DFT results

[r²SCAN] monoclinic Al3B4O12Pr (remark: 4f levels left out): energy above the convex hull = 0.0 meV atom⁻¹, D_calc = 4.10 g/cm^3